First-principles data

Within LDA, BaCu2Sb2 in P4/nmm (remark: doubtful: it includes the strain energy of another functional's geometry) is found to have a formation enthalpy of -0.50 eV/atom.
Hf2TiPt2NiAl3 in Amm2 was studied in OFR2, where its cell volume per atom equals 16.0 Å³ per atom.
The (100) surface plane of GaAl2As3 in Cmc21 (thickness t = 12.0 Å) was studied in PBEsol+D3(BJ) (remark: doubtful: it includes the strain energy of another functional's geometry), where its surface formation energy equals 1.05 J/m^2.
Within BEEF-vdW, the (100) surface plane of TaMnPt2 in I4/mmm (thickness t = 7.7 Å) is found to have an average DOS within approximately ±0.2 eV of the Fermi level of 0.880 states/eV per atom, a near-E_F spin polarization of -12.71 % and a maximum atom-resolved spin moment of 4.049 μ_B.
Within HSE06, the (100) surface plane of CdZn2SeTe2 in I-4m2 (thickness t = 4.3 Å) is found to have a calculated lowest direct band-gap energy E_dir of 2.625 eV.
Within PBEsol, the Hg(Zn) defect in Ca3Ni2Zn2Sb4 in P-3m1 (1 out of 6) is found to have an average DOS within approximately ±0.4 eV of the Fermi level of 0.537 states/eV per atom.
Within HSE06, the Sn(Se) (q = 0) defect (site 4 of 6) in a sheet of TiSnSSe3 (periodic cell with 36 atoms) is found to have an average DOS within approximately ±0.4 eV of the Fermi level of 0.195 states/eV per atom.
Within r2SCAN, In2Ga2BAs5 in Cm is found to have a conduction-band effective mass of 0.24 m_e.
Within HSE06, Ba2Sr8Mg in C2/m is found to have a calculated E_gap of 0.00 eV.
Within HISS+SOC, BaSi2 in P6/mmm is found to have an average DOS within approximately ±0.4 eV of the Fermi level of 0.405 states/eV per atom.
A free-standing 2D crystal of CaCdI4 in C2/m (1L) was studied in r2SCAN+D3(BJ), where its cleavage energy equals 0.18 J/m^2.
Nb4Cr4Sn in Imm2 was studied in PET-OMat-S (machine-learned potential), where its cell volume per atom equals 15.7 Å³ per atom.